formula	space group	method	result
Rb3PrTb2Se6	C2/m	r2SCAN+rVV10	electron density of states mass 1.3 m_e; effective density of conduction states at 300 K 3.8e+19 per cm³; distance to the next conduction band 0.31 eV; hole mass 0.75 m_e; hole density of states mass 1.4 m_e; effective density of valence states at 300 K 4.2e+19 per cm³
monoclinic C₈H₁₈N₄O₄	P2₁/c	r2SCAN+rVV10	electron density of states mass 6.1 m_e; effective density of conduction states at 300 K 3.8e+20 per cm³; distance to the next conduction band 0.01 eV; hole mass 9.9 m_e; hole density of states mass 12 m_e; effective density of valence states at 300 K 1.1e+21 per cm³
tetragonal GdAcV₂O₈	I-4m2	r2SCAN	electron density of states mass 0.80 m_e; effective density of conduction states at 300 K 1.8e+19 per cm³; distance to the next conduction band of its spin 0.58 eV; distance to the conduction bottom of the other spin 0.07 eV; hole mass 1.9 m_e; hole density of states mass 6.6 m_e
CsKNaH3	P21/m	r2SCAN	electron density of states mass 0.90 m_e; effective density of conduction states at 300 K 2.1e+19 per cm³; distance to the next conduction band 0.01 eV; hole mass 1.8 m_e; hole density of states mass 1.6 m_e; effective density of valence states at 300 K 5.2e+19 per cm³